First-principles data

Compound & Symmetry & Case & Theory & Result \\
\hline
ZrTiSi$_2$ & Pmc2$_1$ & -1% uniaxial strain along [100] & DFT-LDA & a-axis lattice constant 3.641 Å; lattice constant b 5.119 Å; length of lattice vector c 6.729 Å; ρ$_{calc}$ 5.170 g/cm3; ⟨d$_{NN}$⟩ 2.508 Å; minimum distance from Zr to its nearest neighbors 2.613 Å \\
Hf$_2$ZrNiSi$_4$ & Pm & -1% uniaxial strain along [010] & r2SCAN meta-GGA & a-axis lattice constant 5.114 Å; lattice constant b 3.715 Å; length of lattice vector c 6.952 Å; ρ$_{calc}$ 7.901 g/cm3; ⟨d$_{NN}$⟩ 2.470 Å; minimum distance from Si to its nearest neighbors 2.266 Å \\
Ag5In4Sn & Cm & -2% biaxial strain in the (010) plane & r2SCAN meta-GGA & a-axis lattice constant 19.05 Å; lattice constant b 3.185 Å; length of lattice vector c 7.053 Å; ρ$_{calc}$ 8.678 g/cm3; ⟨d$_{NN}$⟩ 2.870 Å; minimum distance from In to its nearest neighbors 2.843 Å \\
Cd$_3$HgSe$_2$Te$_2$ & Pmm2 & - & DFT-LDA & a-axis lattice constant 4.424 Å; lattice constant b 4.428 Å; length of lattice vector c 12.38 Å; ρ$_{calc}$ 6.513 g/cm3; ⟨d$_{NN}$⟩ 2.683 Å; minimum distance from Te to its nearest neighbors 2.764 Å \\